Simulation summary

According to r2SCAN, Sr2PdGa5 in Cmcm has a plasma frequency of 2.98 eV, a square root of the mean-square Fermi velocity of 5.50 ×10⁵ m/s, a ρ_0λ product of 32.5 ×10⁻¹⁶ Ω m², a ħω_p,min of 2.09 eV, an ω_p,max of 3.76 eV and a ρ × λ (best axis) of 21.2 ×10⁻¹⁶ Ω m².
At the r2SCAN level, rhombohedral VGa₁₂Al₆ in R-3, no. 148 shows an imaginary dielectric function ε_2 (interband only) at 0.5 eV of 111, an imaginary dielectric function ε_2 (interband only) at 0.75 eV of 85, an imaginary dielectric function ε_2 (interband only) at 1 eV of 83, an imaginary dielectric function ε_2 (interband only) at 1.25 eV of 78, an imaginary dielectric function ε_2 (interband only) at 1.5 eV of 64 and an imaginary dielectric function ε_2 (interband only) at 2 eV of 44.
According to r2SCAN, CrMnP in P-62m has an average volume per atom of 13.6 Å^3/atom.
At the r2SCAN level, tetragonal Fr₃PdH₅ in P4/mbm, no. 127 shows an average volume per atom of 24.7 Å^3/atom.
According to r2SCAN, tetragonal Sr₂AgAu₄Zn₃ in P-4m2, no. 115 has a C_abs/V of a small sphere in water (400–700 nm) of 25 μm²/μm³ and a C_abs/V of a small sphere in water (700–1350 nm) of 3.8 μm²/μm³.
According to r2SCAN+rVV10, RbScSnCl6 in P312 has an energy above the ground-state hull of 44 meV per atom, an E_coh of 3.85 eV per atom, a mass density of 2.68 g/cm3 and a SOC-corrected formation energy of -2.024 eV per atom.
At the r2SCAN level, La6RhIrPt2 in R3 shows a shear modulus of 16.9 GPa, a tensile modulus of 44.4 GPa, a Poisson's coefficient ν of 0.31, a mass density of 8.12 g/cm3, a bulk modulus of elasticity of 39.0 GPa and a universal anisotropy factor A_U of 0.13.
According to r2SCAN shifted to the HSE06 gap, orthorhombic BaSnF₄ in Amm2, no. 38 has a n_a(589 nm) of 1.69, a refractive index n_b at 589 nm of 1.69 and a RI at 589 nm (along c) of 1.66.
According to r2SCAN+rVV10, monoclinic C₁₅H₁₇NO₃ in P2₁, no. 4 has an energy above the ground-state hull of 178 meV per atom, an E_coh of 4.89 eV per atom and a mass density of 1.34 g/cm3.
At the r2SCAN level, orthorhombic La₂Fe₂Al in Cmmm, no. 65 shows an electronic density of states at the Fermi level N(E_F) of 0.66 per eV per atom.
At the r2SCAN+U level, monoclinic Li₇Co₃Mn₂O₁₂ in C2/m, no. 12 shows a 300 K effective density of valence-band states N_V of 1.4e+21 cm⁻³, an energy offset ΔE to the next same-spin valence band of 0.12 eV and an energy distance to the opposite-spin VBM of 0.00 eV.
According to r2SCAN, monoclinic Sr₂HoRuO₆ in P2₁/c, no. 14 has a second-order elastic constant C44 of 71.0 GPa, a second-order elastic constant C55 of 64.2 GPa, a second-order elastic constant C66 of 96.9 GPa, a second-order elastic constant C15 of -3.0 GPa, a second-order elastic constant C25 of 2.2 GPa and a second-order elastic constant C35 of -1.2 GPa.
At the r2SCAN level, tetragonal Mg₃Pd₂In in P4/mmm, no. 123 shows a PDOS(E_F) of palladium 4d orbitals per eV per atom of Pd of 0.19, a PDOS(E_F) of indium 5s orbitals per eV per atom of In of 0.079 and a PDOS(E_F) of indium 5p orbitals per eV per atom of In of 0.44.
At the r2SCAN level, monoclinic CaEuAl₃O₇ in P2₁, no. 4 shows a m_e* along b of 9.1 m_e.
According to r2SCAN, tetragonal Sr₂Pt₃AuAs₄ in P-4m2, no. 115 has a mass density of 10.2 g/cm3.
According to r2SCAN, orthorhombic V₂Co₃Pt₃ in Pmmm, no. 47 has a second-order elastic constant C44 of 174 GPa, a second-order elastic constant C55 of 152 GPa and a second-order elastic constant C66 of 154 GPa.
According to r2SCAN, tetragonal Sr₂Ag₄In₃Ga in P-4m2, no. 115 has a C_abs/V of a small sphere in water (400–700 nm) of 37 μm²/μm³ and a C_abs/V of a small sphere in water (700–1350 nm) of 3.4 μm²/μm³.
At the r2SCAN+U level, triclinic LiMnV(PO₄)₂F₂ in P1, no. 1 shows an energy above the ground-state hull of 3 meV per atom and a mass density of 3.31 g/cm3.
According to r2SCAN+rVV10, orthorhombic SrIn₂As in Amm2, no. 38 has a resistivity–mean free path product along the worst axis of 33.8 ×10⁻¹⁶ Ω m².
At the r2SCAN level, monoclinic Ca₂AuSi in P2₁/m, no. 11 shows a CIELAB lightness L* of 77, a colour parameter a* of -1, a yellowness (b*) of 15 and a CIELAB chroma C* of 15.
At the r2SCAN level, SrRuRhSb2 in I-4m2 shows an imaginary dielectric function ε_2 (interband only) at 3 eV of 8.6 and an imaginary dielectric function ε_2 (interband only) at 5 eV of 6.5.
At the r2SCAN+rVV10 level, tetragonal Ba₄SnSb₄ in P4₂/nmc, no. 137 shows a splitting of the top two valence bands of 0.00 eV.
According to r2SCAN, tetragonal CaScTiPt₂ in I-4m2, no. 119 has an average net Bader charge per Ca atom of 1.42 e, an average net Bader charge per Sc atom of 1.52 e, an average net Bader charge per Ti atom of 1.33 e and an average net Bader charge per Pt atom of -2.14 e.
At the r2SCAN level, tetragonal Ni₉Ge₂S₂ in I-4m2, no. 119 shows a plasma frequency of 2.70 eV, a square root of the mean-square Fermi velocity of 2.44 ×10⁵ m/s, a ρ_0λ product of 17.7 ×10⁻¹⁶ Ω m², a ħω_p,min of 1.44 eV, an ω_p,max of 3.15 eV and a ρ × λ (best axis) of 13.3 ×10⁻¹⁶ Ω m².